Calculated properties

| Crystal | Space group | Case | Theory | Remark | Result |
|---|---|---|---|---|---|
| bixbyite indium oxide | Ia-3 | Hᵢ–N_{O}, overall spin moment 1 μB when the defect charge is +3, 0 μB when it is +2, metastable arrangement when it is +2 | DFT-r2SCAN | it has rearranged away from the named sites; one charge is never the lowest (negative U); the pair isn't bound at some charges; such barriers missed their lab check, and real ones can be far lower | height of the crossing point above the initial-state minimum in the configuration coordinate diagram, electron capture at q = +3 0.00 eV; ΔEb for e⁻ capture (Marcus), initial charge state +3 0.00 eV |
| ordered Hf₀.₅Zr₀.₅O₂ | Pc | Ta_{Hf}–Sr_{Hf}, ordered alloy, ground-state structure in each charge state | DFT-HSE06 | the spin is unsure; the pair may not be bound; its two charges lie on unlike sites or axes; not checked against measurements | (2−/3−) defect level above the top of the valence band 5.31 eV; pressure coefficient of the energy separation from the VBM up to the (-2/-3) level 15 meV/GPa; d(EC − ET)/dp, -2/-3 level -4 meV/GPa |
| CpNi(allyl)/NH₃ thermal ALD process for Ni on a Ni(111) surface | - | doses: 10 Pa for 2 s then 100 Pa for 10 s, with 5 s purges | a mean-field microkinetic model on optB88-vdW//rev-vdW-DF2 (worse than guessing on published processes) | this model missed its lab check; the model has no sink for the precursor's carbon, so any that stays limits growth; saturation is unsure, as dense layers rebuild the surface; no growth of Ni, with solid C favoured; that may be false, as this functional puts deposition too far uphill | net GPC (Ni, 100 °C) 0.00 atoms/nm²; net GPC (Ni, 200 °C) 0.00 atoms/nm²; net GPC (Ni, 300 °C) 0.00 atoms/nm² |
| silicon carbide (SiC) | F-43m | As_Si at the C core of the 90° Shockley partial dislocation, Burgers vector 1/6⟨112⟩, line along ⟨110⟩, glide plane (111), core structure: glide set, with the double-period reconstruction, one defect per 12.3 Å of line | HSE06 on r2SCAN geometries | not checked against measurements | equilibrium charge state q at the dislocation core for EF = E_VBM + Eg/2 1 e; thermodynamically stable defect charge state in bulk, midgap Fermi level 1 e |
| bare NiAl(110) | - | ordered monolayer of the sulfonic acid C4H10O3S (R-SO3H → RSO3* + ½ H2, R = butyl), 4.33 molecules per nm², 1 per cell | rev-vdW-DF2 | this kind of calculation missed its lab check; such changes were mostly too negative | work function change upon coating -1.40 eV |
| W at the coincidence interface of Ir(111) with Ta-terminated WC-type TaN(0001) | - | one solute atom per 1.02 nm², matched at 16:13 surface cells, rotated by 13.9°, TaN strained by 2.7% and 2.7% | DFT-r2SCAN | not checked against measurements; an idealized interface, with no sites tried inside the TaN | E_seg,min (from a bulk Ir substitutional site, negative if bound) 0.16 eV |
| Mo(110) surface with a 1/2 ML (2×1) oxygen overlayer in threefold sites | - | O atom (bonded to C and Si, and to Mo of the surface; one of 2 alike) of intact adsorbed Si(OEt)4, at a coverage of 0.89/nm² | r2SCAN ΔSCF on r2SCAN+rVV10 geometries | not checked against measurements; at best metastable, as a reacted form is lower | core-level O 1s binding-energy shift (relative to O bonded to C and Si in gaseous Si(OEt)4, after adding the adsorbate-free surface's work function) 0.31 eV; initial-state part of the O 1s shift (relative to O bonded to C and Si in gaseous Si(OEt)4, after adding the adsorbate-free surface's work function) 2.62 eV; final-state (screening) part of the O 1s shift (relative to O bonded to C and Si in gaseous Si(OEt)4, after adding the adsorbate-free surface's work function) -2.31 eV |
| the aqueous cleavage of the Ge-O bond of Ge(OH)3-OH by acid hydrolysis with H3O⁺ | - | 3 further explicit waters, etchant at 1 mol/L, associative path | PBE0-D3(BJ)/SMD//B3LYP-D4 | this method missed its lab check; probably too high, as the hydronium must stay beside the bond | reactant-complex free energy at 25 °C, referenced to the free reactants 22.6 kJ/mol; ΔG‡(TS1) vs. separated reactants (Ge–O formation + H transfer, 25 °C) 45.5 kJ/mol; free energy of the adduct intermediate relative to the isolated reactants at 25 °C 45.4 kJ/mol; G(TS2) − G(separated reactants) for Ge–O bond breaking with H transfer at 25 °C 45.6 kJ/mol; ΔG of the product complex vs. separated reactants (25 °C) 20.9 kJ/mol |
| a 4-atom Fe cluster on α-cristobalite SiO2(101) with 4.9 single silanols per nm² | - | lowest flat-lying form | r2SCAN+rVV10 | may include a change of the surface itself | d_min(Fe-Fe) in the cluster 2.27 Å; distance to the nearest surface O atom 2.11 Å; net Bader charge of the cluster 0.19 e; total Hirshfeld spin moment of the cluster 13.8 μ_B; cluster–support adhesion energy, E_adh (gas-phase cluster fixed in the adsorbed geometry as reference, positive for binding) 1.32 eV |
| amorphous HfO2 with 6.7 OH per nm² | - | reaction O-H* + ZnEt2 → O-ZnEt* + C2H6 (first ligand exchange), 1.19 nm² cell | HSE06-D3(BJ)//r2SCAN+rVV10 | not checked against measurements; one patch of a glass that a learned potential made | pre-reaction adsorption energy, negative when bound -1.16 eV; net reaction energy including product desorption, from separated reactants to separated products -1.97 eV; energy of reaction from isolated reactants to isolated products, at the best site identified -2.07 eV; reaction energy ΔE, separated reactants → adsorbed products (before desorption) -2.28 eV; E_des (product) 0.31 eV |
| C_i point defect near the interface of a-HfO₂ on a-InGaZn₄O₇ | - | 4.3 Å into the amorphous HfO2 from interface 1, bonded to 3 O at charge +4, bonded to 1 Hf + 2 O at charge +2 | DFT-r2SCAN | one site in one model; one charge is only metastable; includes a wider rearrangement of the stack; not converged with the cell's size; the same calculation in HSE06 missed its lab check | thermodynamic transition level ε(+4/+3) relative to the valence band maximum of amorphous InGaZn₄O₇ 3.15 eV; thermodynamic transition level ε(+4/+2) relative to the valence band maximum of amorphous InGaZn₄O₇ 2.28 eV; thermodynamic transition level ε(+3/+2) relative to the valence band maximum of amorphous InGaZn₄O₇ 1.42 eV |
| amorphous gallium zinc oxide with an atomic Ga:Zn ratio of 1:2 | - | O atom (bonded to 1 Ga and 2 Zn; 3.51 Å from the defect) at an O vacancy with one H 4.0 Å away (charge -1; as H on metal; the missing O was bonded to 1 Ga and 2 Zn; the metals nearest to the vacant site are Zn at 1.4 Å, Zn at 1.7 Å, Ga at 2.1 Å, Ga at 3.1 Å and Zn at 3.2 Å) | LAK on r2SCAN geometries | such values missed their lab check; a learned potential made the glass; metals trap two of the electrons, and in HSE06 such forms are almost never as stable as charge +1 | ¹⁷O NMR quadrupolar coupling parameter C_Q 4.44 MHz |